First-principles data

Crystal  Space group  System  Theory  Remark  Result
Fe5Co3  R-3m  Mn substituting for Fe (next to 8 Fe), 1 in 20  DFT-r2SCAN  -  density of states within about 0.4 eV of the Fermi energy 0.371 states/eV per atom; spin polarization around the Fermi energy -24.94 %; cell spin magnetic moment 77.62 μ_B; largest single-site spin moment (m_max) 3.262 μ_B
La2Ir2Au  P2/m  -  r2SCAN-L  doubtful: the cell isn't fully relaxed  density of states within about 0.4 eV of the Fermi energy 0.609 states/eV per atom
tetragonal CaCuSn  P4/nmm  nickel replacing copper, 1/8 substitution  vdW-DF3-opt2  -  density of states within about 0.4 eV of the Fermi energy 0.530 states/eV per atom
tetragonal PtCuAl6  P4/mmm  neutral antisite copper on the aluminum sublattice (site 1 of 3), periodic cell with 32 atoms  DFT (LDA)  -  density of states within about 0.4 eV of the Fermi energy 0.373 states/eV per atom
tetragonal PtAuAl4  P4/mmm  -  DFT-r2SCAN  -  density of states within about 0.4 eV of the Fermi energy 0.345 states/eV per atom
triclinic ordered Zr1.75Ti0.25Co  P1  dopant pair: middle  r2SCAN+SOC  -  density of states within about 0.4 eV of the Fermi energy 1.054 states/eV per atom
monoclinic Fe3Ni8  C2/m  -  DFT-r2SCAN  -  density of states within about 0.4 eV of the Fermi energy 0.736 states/eV per atom; spin polarization around the Fermi energy -61.72 %; largest single-site spin moment (m_max) 3.133 μ_B
orthorhombic Ta4NbMo3  Pmmm  neutral helium interstitial, periodic cell with 32 atoms  r2SCAN+SOC  -  density of states within about 0.4 eV of the Fermi energy 0.816 states/eV per atom
rhombohedral Bi3Se4  R-3m  bromine replacing selenium (6-fold site), 1/16 substitution  optB88-vdW  -  density of states within about 0.4 eV of the Fermi energy 0.417 states/eV per atom
Ti5Ta3C4  Cm  Si substituting for C (next to 2 Ta and 4 Ti), 1 in 8  MS1  -  density of states within about 0.4 eV of the Fermi energy 0.618 states/eV per atom
hexagonal FeCo4  P-6m2  palladium replacing cobalt (site 1 of 5), with 12.5% palladium  DFT-r2SCAN  -  density of states within about 0.4 eV of the Fermi energy 0.850 states/eV per atom; spin polarization around the Fermi energy -69.32 %; cell spin magnetic moment 18.07 μ_B; largest single-site spin moment (m_max) 2.827 μ_B
triclinic ScHf5N5  P-1  phosphorus replacing nitrogen (site 2 of 3), 1/15 substitution  HSE12s  -  density of states within about 0.4 eV of the Fermi energy 0.273 states/eV per atom